First-principles data

We ran HSE06+D3 on monoclinic C2F6Se (P21/m) (pressurized to 3 GPa) and found that its computed energy band gap is 4.4 eV.
When trigonal diniobium carbide (Nb2C) (P-3m1) is calculated with TM, the N(E) within ~0.2 eV of E_F is 0.427 states/eV per atom and the mean carrier speed at the Fermi energy is 2.991 10⁵ m/s.
When monoclinic C6H16ClIN2Zn (C2/c) is calculated with rVV10, the computed lowest direct bandgap is 4.229 eV.
We ran DFT-PBEsol on MnRh2WO8 (Cmmm) (-1.2% biaxial strain in the (100) plane) and found that its N(E) within ~0.4 eV of E_F is 0.429 states/eV per atom, its near-E_F spin polarization is 13.20 %, its maximum local spin moment is 2.232 Bohr magnetons, its E_strain is 6.085 meV/atom and its mean biaxial stress (tension positive) is -7.434 GPa.
When Ni3InSn2 (P6/mmm) is calculated with DFT-PBEsol, the mean atomic volume is 17 Å³/atom.
When orthorhombic PdK2H3Cl (Amm2) is calculated with SCAN (remark: doubtful), the orientationally averaged effective hole mass (harmonic average) is 0.975 m_0.
When tetragonal SnNi6Cr (P4/mmm) (+2% uniaxial strain parallel to [001]) is calculated with mBEEF, the computed energy band gap is 0.0 eV.
When rhombohedral Ba4AsO6 (R-3c) is calculated with HSE12s+SOC, the computed energy band gap is 0.0 eV.
We ran evGW0@r2SCAN on monoclinic NaNCO (Pm) and found that its computed lowest direct bandgap is 8.631 eV and its median of the energy distribution of optical transitions is 11.36 eV.
We ran SevenNet-l3i5 (machine-learned potential) on rhombohedral ZnNiCo2Lu4 (R-3m) (constrained to the Sc4Co2NiZn lattice) and found that its bulk modulus K is 157 GPa.
When orthorhombic Zn4Au5Pd (Cmmm) (constrained to the PdAu5Cu4 lattice) is calculated with PET-OMat-S (machine-learned potential), the isotropic shear modulus μ (Hill approximation) is 28.49 GPa, the Young's modulus (Voigt–Reuss–Hill average) is 80.92 GPa, the Hill-averaged Poisson ratio is 0.420, the polycrystalline P-wave velocity is 3.746 km/s, the isotropic aggregate V_S is 1.389 km/s and the Debye temperature from elastic constants is 189.5 K.
When rhombohedral Sn3Pb4Se2Te5 (R3m) (-1.5% (0001) biaxial strain) is calculated with N12, the computed lowest direct bandgap is 0.421 eV.